Crystal  System  Method  Remark  Result
RP-type layered perovskite Ca4Hf3O10  single-domain (001) film, 0% epitaxial strain, P21/c phase, parent Ruddlesden-Popper axes a ≤ b, T = 0 K, fixed strain  LDA  not checked against measurements; the Ruddlesden-Popper cell can't hold tilts that may lower it  average static dielectric constant 23.4; static out-of-plane permittivity 23.6; static k-value in the a direction 23.3; static dielectric tensor component εbb 23.3; static permittivity parallel to the c axis 23.5
perovskite SrTiO3:Ba,Zr (2 Ba_Sr + 2 Zr_Ti per 8 f.u.)  one SQS cell, fully relaxed to zero stress, Cc symmetry, pseudocubic axes with a ≤ b ≤ c, single domain at 0 K, constant strain  r²SCAN+rVV10 with PBEsol's Born charges and ε∞  this method missed its lab check; the cell is polar, so this may be a frozen ferroelectric's response; omits the quantum motion that keeps real SrTiO3 non-polar  average static dielectric constant 67.6; static k-value in the a direction 79.8; static dielectric tensor component εbb 79.8; static permittivity parallel to the c axis 43.2
polar orthorhombic (Pca21) HfO2 with Eu on 18.8% of the cation sites and compensating vacancies on 4.69% of the O sites  stress-free, one quasi-random Hf26Eu6O61 cell  r²SCAN+rVV10  the polar phase is strongly distorted; a more distorted form of the stress-free polar phase is lower  mean static dielectric constant at fixed strain 25.1; εa at fixed strain (static, long axis) 21.8; strain-clamped static dielectric constant εbb 23.6; ε33^S (static, polar axis c) 30.0
TiO2:Al,Mo (rutile, 2 Al_Ti + 1 Mo_Ti in 16 f.u.)  lowest-energy configuration found, relaxed at zero stress, space group Cm, ideal rutile axes a ≤ b, single domain, clamped, 0 K  r²SCAN+rVV10 with PBEsol's Born charges and ε∞  this method missed its lab check; functionals disagree on whether it's polar; the cell is polar, so this may be a frozen ferroelectric's response; undoped rutile TiO2 comes out much too soft  average static dielectric constant 201; static k-value in the a direction 207; static dielectric tensor component εbb 207; static permittivity parallel to the c axis 189
perovskite BaZrO3 with 1 La for Ba and 1 N for O in 8 formula units  lowest arrangement found, stress-free, space group C2, pseudocubic axes a ≤ b ≤ c, single domain at 0 K and fixed strain  r²SCAN+rVV10 with PBEsol's Born charges and ε∞  this method missed its lab check; a very soft mode makes the permittivity uncertain along one axis; functionals disagree on whether it's polar  average static dielectric constant 59.5; static k-value in the a direction 62.9; static dielectric tensor component εbb 62.9; static permittivity parallel to the c axis 52.6
perovskite SrHfO3 with 1 Ce for Hf in 8 formula units  stress-free, space group P-1, pseudocubic axes a ≤ b ≤ c, single domain at 0 K and fixed strain  r²SCAN+rVV10 with PBEsol's Born charges and ε∞  this method missed its lab check  average static dielectric constant 29.1; static k-value in the a direction 31.1; static dielectric tensor component εbb 27.7; static permittivity parallel to the c axis 28.5
polar orthorhombic (Pca21) ZrO2 with La on 3.12% of the cation sites and V on 3.12% of the cation sites  σ = 0, single SQS configuration, Zr30LaVO64  HSE06  -  mean static dielectric constant at fixed strain 28.1; εa at fixed strain (static, long axis) 21.9; strain-clamped static dielectric constant εbb 31.4; ε33^S (static, polar axis c) 31.0
rutile-type TiO2 with 1 Sc and 1 V substituted on the Ti sublattice per 16-formula-unit cell  lowest-energy configuration found, relaxed at zero stress, space group Cm, ideal rutile axes a ≤ b, single domain, clamped, 0 K  LDA  the same calculation in r2SCAN+rVV10 missed its lab check; the cell is polar, so this may be a frozen ferroelectric's response; undoped rutile TiO2 comes out much too soft  average static dielectric constant 179; static k-value in the a direction 159; static dielectric tensor component εbb 159; static permittivity parallel to the c axis 218
polar orthorhombic (Pca21) Hf0.5Zr0.5O2 with La on 3.12% of the cation sites and H on 1.56% of the anion sites  stress-free, one quasi-random Zr16Hf15LaO63H cell  LDA  -  mean static dielectric constant at fixed strain 23.0; εa at fixed strain (static, long axis) 20.2; strain-clamped static dielectric constant εbb 25.0; ε33^S (static, polar axis c) 23.7
Ca-doped tetragonal (P42/nmc) Hf0.75Zr0.25O2 with Ca on 6.25% of cation sites and compensating vacancies on 3.12% of O sites  σ = 0, single SQS configuration, Hf23Zr7Ca2O62  r2SCAN  the same calculation in r2SCAN+rVV10 missed its lab check; the tetragonal cell is distorted, and is tetragonal only on average; linear only in small fields  mean static dielectric constant at fixed strain 31.7; smallest principal static relative permittivity, strain-clamped 27.0; middle eigenvalue of the static dielectric tensor at fixed strain 28.9; largest principal low-frequency dielectric constant, clamped (fixed strain) 39.1
perovskite BaTiO3:Bi,Sc (2 Bi_Ba + 2 Sc_Ti per 8 f.u.)  one SQS model, zero stress, Cm phase, pseudocubic setting a ≤ b ≤ c, monodomain state at 0 K, mechanically clamped  LDA  the same calculation in r2SCAN+rVV10 missed its lab check; the cell is polar, so this may be a frozen ferroelectric's response  average static dielectric constant 58.8; static k-value in the a direction 74.6; static dielectric tensor component εbb 74.6; static permittivity parallel to the c axis 27.2
perovskite BaTiO3 with 1 Ca for Ba and 1 Hf for Ti in 8 formula units  one quasi-random cell, stress-free, space group R3m, pseudocubic axes a ≤ b ≤ c, single domain at 0 K and fixed strain  PBEsol  the same calculation in r2SCAN+rVV10 missed its lab check; the cell is polar, so this may be a frozen ferroelectric's response  average static dielectric constant 58.8; static k-value in the a direction 58.8; static dielectric tensor component εbb 58.8; static permittivity parallel to the c axis 58.8
perovskite SrZrO3 with 1 Ga for Zr and 1 Ta for Zr in 8 formula units  lowest arrangement found, stress-free, space group P-1, pseudocubic axes a ≤ b ≤ c, single domain at 0 K and fixed strain  r²SCAN+rVV10 with PBEsol's Born charges and ε∞  this method missed its lab check  average static dielectric constant 39.2; static k-value in the a direction 37.1; static dielectric tensor component εbb 34.7; static permittivity parallel to the c axis 45.9
Al-doped monoclinic Hf0.25Zr0.75O2 (P21/c) with Al on 12.5% of cation sites and charge-compensating vacancies on 3.12% of O sites  σ = 0, single SQS configuration, Zr21Hf7Al4O62  PBEsol  -  mean static dielectric constant at fixed strain 19.7; smallest principal static relative permittivity, strain-clamped 16.3; middle eigenvalue of the static dielectric tensor at fixed strain 21.1; largest principal low-frequency dielectric constant, clamped (fixed strain) 21.9
polar orthorhombic HfO2 (space group Pca2_1) with 12.5% of the cations replaced by La and 6.25% of the anions replaced by F  σ = 0, single SQS configuration, Hf28La4O60F4  HSE06  -  mean static dielectric constant at fixed strain 22.2; εa at fixed strain (static, long axis) 19.8; strain-clamped static dielectric constant εbb 22.8; ε33^S (static, polar axis c) 23.8
(Mg, Mo)-codoped t-ZrO2 (P42/nmc) with dopants on 6.25% and 6.25% of cation sites, respectively  σ = 0, single SQS configuration, Zr28Mg2Mo2O64  r²SCAN+rVV10  this method missed its lab check; the tetragonal cell is distorted, and is tetragonal only on average; the cell is held, and may deform if free  mean static dielectric constant at fixed strain 40.2; smallest principal static relative permittivity, strain-clamped 21.1; middle eigenvalue of the static dielectric tensor at fixed strain 44.8; largest principal low-frequency dielectric constant, clamped (fixed strain) 54.5
tetragonal (P42/nmc) HfO2 with Mg on 6.25% of the cation sites and Nb on 12.5% of the cation sites  stress-free, one quasi-random Hf26Nb4Mg2O64 cell  PBEsol  the same calculation in r2SCAN+rVV10 missed its lab check; the tetragonal cell is distorted, and is tetragonal only on average; the cell is held, and may deform if free  mean static dielectric constant at fixed strain 44.2; smallest principal static relative permittivity, strain-clamped 19.9; middle eigenvalue of the static dielectric tensor at fixed strain 55.4; largest principal low-frequency dielectric constant, clamped (fixed strain) 57.4